DFT results

formula & system & method & remark & result \\
\hline
Ti(CH3NCH2) adsorbed on Si-terminated C49-TiSi2(021) (axes a < c < b) & - & rev-vdW-DF2 & - & net Bader charge on the adsorbate 0.23 e; work function change on adsorption (one adsorbate per 1.36 nm²) -0.51 eV; highest harmonic wavenumber of the adsorbate 2956 cm-1 \\
CCCHCHCHCC adsorbed on Mo(110) & - & rev-vdW-DF2 & - & net Bader charge on the adsorbate -2.60 e; work function change on adsorption (one adsorbate per 1.12 nm²) -0.29 eV; highest harmonic wavenumber of the adsorbate 3050 cm-1 \\
SiH adsorbed on the Si-terminated HfSi(210) surface (b < c < a) & - & rev-vdW-DF2 & - & net Bader charge on the adsorbate -0.43 e; work function change on adsorption (one adsorbate per 1.07 nm²) 0.21 eV; highest harmonic wavenumber of the adsorbate 1619 cm-1 \\
AlMe2Cl adsorbed on Si(111), with one Cl on each top Si atom & coverage 0.87 per nm², intact & r2SCAN+rVV10 & - & net Bader charge on the adsorbate 0.01 e; vacuum level shift on adsorption 0.11 eV \\
SiCl$_{2}$SiCl$_{3}$ adsorbed on the Si-terminated CoSi$_{2}$(111) surface & - & rev-vdW-DF2 & - & net Bader charge on the adsorbate -0.22 e; work function change on adsorption (one adsorbate per 1.12 nm²) 0.52 eV; highest harmonic wavenumber of the adsorbate 559 cm-1 \\
WF$_{6}$ on beta-Si$_{3}$N$_{4}$ (0001) having 6.0 OH/nm² plus 6.0 NH/nm² & coverage 0.67 per nm², intact & r2SCAN+rVV10 & the surface is metastable, as it has a lower form; a bond of the surface opens & net Bader charge on the adsorbate -0.32 e; vacuum level shift on adsorption 0.49 eV \\
Cu(P(CH3)3) adsorbed on Al-terminated θ-CuAl2(001) & - & rev-vdW-DF2 & - & net Bader charge on the adsorbate -0.56 e; work function change on adsorption (one adsorbate per 1.46 nm²) -0.83 eV; highest harmonic wavenumber of the adsorbate 3035 cm-1 \\
TaF$_{5}$ on am-SiO$_{2}$ with a surface OH concentration of 4.1×10¹⁴ cm⁻² & coverage 0.69 per nm², intact & r2SCAN+rVV10 & one small patch, and a learned potential made the glass; the surface is metastable, as it has a lower form & net Bader charge on the adsorbate -0.09 e; vacuum level shift on adsorption 0.42 eV \\
SiH$_{3}$(NiPr$_{2}$) on fluorinated α-Al$_{2}$O$_{3}$(0001) with 15.3 bridging F/nm² & coverage 0.73 per nm², intact & r2SCAN+rVV10 & - & net Bader charge on the adsorbate 0.03 e; vacuum level shift on adsorption 0.33 eV \\
CH3CHC(C)O adsorbed on Ru(10-15) & - & rev-vdW-DF2 & - & net Bader charge on the adsorbate -0.98 e; work function change on adsorption (one adsorbate per 1.35 nm²) -0.09 eV; highest harmonic wavenumber of the adsorbate 3029 cm-1 \\
TiBr adsorbed on the N/Ti-terminated TiN(100) surface & - & rev-vdW-DF2 & - & net Bader charge on the adsorbate 0.16 e; work function change on adsorption (one adsorbate per 1.07 nm²) 0.49 eV; highest harmonic wavenumber of the adsorbate 340 cm-1 \\
MoO$_{2}$Cl$_{2}$ adsorbate on a tetragonal MoSi$_{2}$(112) slab with Si termination and a pre-existing Cl adlayer of 4.8 atoms nm⁻² & 1.24 nm² cell & rev-vdW-DF2 & the surface itself rearranges; the layer rearranges into a higher form than its reference, and a lower one may exist & net Bader charge on the adsorbate -2.97 e; work function change on adsorption -0.27 eV; highest harmonic wavenumber of the adsorbate 691 cm-1 \\
BMe3 adsorbed on bare Cu(111) & coverage 1.14 per nm², intact & r2SCAN+rVV10 & - & net Bader charge on the adsorbate -0.07 e; work function change on adsorption -0.51 eV \\
CCN adsorbed on the Si-terminated Mo$_{3}$Si(110) surface & - & rev-vdW-DF2 & - & net Bader charge on the adsorbate -1.88 e; work function change on adsorption (one adsorbate per 1.35 nm²) 0.21 eV; highest harmonic wavenumber of the adsorbate 1860 cm-1 \\
Ta(NH)Cl5 adsorbed on N-terminated ε-TaN(10-11) & - & rev-vdW-DF2 & - & net Bader charge on the adsorbate -1.70 e; work function change on adsorption (one adsorbate per 1.12 nm²) 1.18 eV; highest harmonic wavenumber of the adsorbate 3292 cm-1 \\
C2H4 adsorbed on bare Co(0001) & coverage 1.19 per nm², intact & r2SCAN+rVV10 & - & net Bader charge on the adsorbate -0.45 e; work function change on adsorption -0.72 eV; magnitude of the adsorbate's Hirshfeld spin moment 0.12 μB \\
N adatom on Rh(111) precovered with 7.9 NH per nm² & 1.01 nm² cell & rev-vdW-DF2 & - & net Bader charge on the adsorbate -0.68 e; work function change on adsorption 0.20 eV; highest harmonic wavenumber of the adsorbate 583 cm-1 \\
CHCHCHC adsorbed on the Al-terminated RuAl(100) surface & - & rev-vdW-DF2 & - & net Bader charge on the adsorbate -2.17 e; work function change on adsorption (one adsorbate per 1.07 nm²) 0.35 eV; highest harmonic wavenumber of the adsorbate 3002 cm-1 \\
SiH$_{3}$ adsorbed on the Si-terminated TiSi(210) surface (b < c < a) & - & rev-vdW-DF2 & - & net Bader charge on the adsorbate -0.44 e; work function change on adsorption (one adsorbate per 0.97 nm²) -0.24 eV; highest harmonic wavenumber of the adsorbate 2145 cm-1 \\
CH$_{2}$C(CH$_{2}$)N adsorbed on the Ni/Si-terminated NiSi(111) surface & - & rev-vdW-DF2 & the surface itself rearranges & net Bader charge on the adsorbate -1.96 e; work function change on adsorption (one adsorbate per 1.16 nm²) -0.52 eV; highest harmonic wavenumber of the adsorbate 3037 cm-1 \\
BCl$_{3}$/AlN(10$\bar{1}$0) adsorption system with a bare substrate & coverage 1.08 per nm², intact & r2SCAN+rVV10 & at best metastable, as a reacted form is lower in r2SCAN+rVV10 & net Bader charge on the adsorbate -0.07 e; vacuum level shift on adsorption -0.72 eV \\
SiIN(C(CH$_{3}$)(NCH$_{3}$))(CH$_{3}$) on a δ-Ni$_{2}$Si(100) surface with an outermost Ni layer (Miller indices for b < a < c) & - & rev-vdW-DF2 & an adsorbate has partly split & net Bader charge on the adsorbate 0.22 e; work function change on adsorption (one adsorbate per 1.05 nm²) -1.22 eV; highest harmonic wavenumber of the adsorbate 3073 cm-1 \\
Ni(CH3C(CH2)CH3)(tmeda)Cl adsorbed on Al/Ni-terminated NiAl(110) & tmeda: tetramethylethylenediamine & rev-vdW-DF2 & - & net Bader charge on the adsorbate -0.10 e; work function change on adsorption (one adsorbate per 1.64 nm²) -1.40 eV; highest harmonic wavenumber of the adsorbate 3066 cm-1 \\
RuCp2 adsorbed on bare rutile TiO2(110) & coverage 0.87 per nm², intact & r2SCAN+rVV10 & - & net Bader charge on the adsorbate 0.08 e; vacuum level shift on adsorption -0.63 eV \\
CH$_{3}$C(N)NC* on Ir(111) & - & rev-vdW-DF2 & - & net Bader charge on the adsorbate -0.79 e; work function change on adsorption (one adsorbate per 1.03 nm²) -0.56 eV; highest harmonic wavenumber of the adsorbate 3069 cm-1 \\
atomic N adsorbed on bare monoclinic HfO$_{2}$($\bar{1}$11) & coverage 0.76 per nm² & r2SCAN+rVV10 & a bond of the surface opens & net Bader charge on the adsorbate -0.56 e; vacuum level shift on adsorption 0.21 eV; magnitude of the adsorbate's Hirshfeld spin moment 0.51 μB \\
CH$_{2}$OH adsorbed on the Hf/N-terminated HfN(100) surface & - & rev-vdW-DF2 & the program warned about an electronic state & net Bader charge on the adsorbate -0.67 e; work function change on adsorption (one adsorbate per 1.03 nm²) -0.17 eV; highest harmonic wavenumber of the adsorbate 3635 cm-1 \\
WF$_{6}$ on hydroxyl-covered β-Ga$_{2}$O$_{3}$(010), terminal OH density 5.8 nm⁻², bridging OH density 5.8 nm⁻² & coverage 0.73 per nm², intact & r2SCAN+rVV10 & at best metastable, as a reacted form is lower in r2SCAN+rVV10; a bond of the surface opens & net Bader charge on the adsorbate -0.54 e; vacuum level shift on adsorption 0.33 eV \\
HCOOH/MgO(100) adsorption system with a bare substrate & coverage 0.71 per nm², intact & r2SCAN+rVV10 & at best metastable, as a reacted form is lower in r2SCAN+rVV10 & net Bader charge on the adsorbate -0.39 e; vacuum level shift on adsorption 0.42 eV \\
adsorption system of C$_{2}$H$_{4}$ on hydroxylated ZrO$_{2}$($\bar{1}$11) (monoclinic phase), 4.5 bridging OH nm^-2 & coverage 0.75 per nm², intact & r2SCAN+rVV10 & - & net Bader charge on the adsorbate 0.02 e; vacuum level shift on adsorption -0.08 eV \\
Mo(NH2)(HI)I adsorbed on Mo/N-terminated β-Mo2N(001) & - & rev-vdW-DF2 & some starts fell apart, so it may be short-lived & net Bader charge on the adsorbate -0.45 e; work function change on adsorption (one adsorbate per 1.08 nm²) -0.39 eV; highest harmonic wavenumber of the adsorbate 3401 cm-1 \\
COOH adsorbed on the Al/Rh-terminated RhAl(110) surface & - & rev-vdW-DF2 & - & net Bader charge on the adsorbate -0.60 e; work function change on adsorption (one adsorbate per 1.01 nm²) 0.06 eV; highest harmonic wavenumber of the adsorbate 3598 cm-1 \\